Calculated properties

Formula  Space group  System  experiment  Method  Remark  Surface energy [J/m²]
monoclinic KS2Sb (001) surface  C2/c  slab thickness = 11.7 Å  -  LDA  -  0.3
orthorhombic Cd3SSe2 (001) surface  Immm  slab thickness = 5.9 Å  -  r2SCAN  -  0.7
GeSi2C2Sn  P3m1  (11-20) surface, 3.5 Å film  -  LDA  -  0.9
cubic CuSe2 (110) surface  Pa-3  slab thickness = 8.7 Å  -  PBE  -  0.3
MgZnHgTe3  Imm2  (100) surface, 8.9 Å film  -  PBEsol  -  0.3
orthorhombic Al2AsGaP2 (010) surface  Imm2  slab thickness = 5.9 Å  -  r²SCAN+D3(BJ)  -  1.1
monoclinic ordered TiGe0.5Si1.5 (100) surface  C2  slab thickness = 4.2 Å  -  PBE  doubtful: it includes the strain energy of another functional's geometry  1.6
monoclinic ordered In0.8Ga0.2Te (100) surface  C2/m  slab thickness = 6.2 Å  -  MACE-MPA-0 (machine-learned potential)  -  0.2
rhombohedral ordered Ta0.5Nb0.5C (010) surface  R-3m  slab thickness = 7.9 Å  -  PBEsol  -  3.6
CoRu  Cmcm  (001) surface, 9.8 Å film  -  PBEsol  -  3.1
IrO2  P42/mnm  (100) surface, 9.1 Å film  -  BLYP  -  1.8
Mg3Zn2O5  Immm  (010) surface, 8.6 Å film  -  PBE+D3(BJ)  doubtful: it includes the strain energy of another functional's geometry  1.2
Si2CGe  P63mc  (11-20) surface, 3.4 Å film  -  PBEsol  -  0.5
tetragonal zircon BiO4V (110) surface  -  slab thickness = 10.3 Å  -  PW91  doubtful: it includes the strain energy of another functional's geometry  0.5
monoclinic Fe3Mn (010) surface  C2/m  slab thickness = 7.2 Å  -  PET-OMat-S (machine-learned potential)  -  2.6
rhombohedral Mo2N (10-11) surface  R-3m  slab thickness = 4.9 Å  -  PBE  doubtful: it includes the strain energy of another functional's geometry  2.1
Ga  Cmce  (010) surface, 15.5 Å film  Ga (Cmce): mean surface energy = 0.77 J/m² (293 K)  optB86b-vdW  doubtful: it includes the strain energy of another functional's geometry  1.1
Cs2NaInCl6  Fm-3m  (110) surface, 11.1 Å film  -  PET-OMat-S (machine-learned potential)  -  0.2
tetragonal ordered Hf0.5Zr0.5Se2 (100) surface  I-4m2  slab thickness = 10.5 Å  -  PBE  doubtful: it includes the strain energy of another functional's geometry  0.2
L12 ZrIr3  Pm-3m  (111) surface, 11.5 Å film  -  PET-OMat-S (machine-learned potential)  -  2.1
rhombohedral ordered In0.5Al0.5N (11-20) surface  R3m  slab thickness = 5.0 Å  -  PBEsol  -  1.7
rhombohedral CMo3P2 (10-10) surface  R32  slab thickness = 9.4 Å  -  PBEsol  -  2.5
cubic CNb (110) surface  F-43m  slab thickness = 13.7 Å  CNb (Fm-3m): mean surface energy = 2.35 J/m²  PBE  -  1.9
rhombohedral GaInO4Zn (11-20) surface  R3m  slab thickness = 8.2 Å  -  PBEsol  doubtful: it includes the strain energy of another functional's geometry  1.1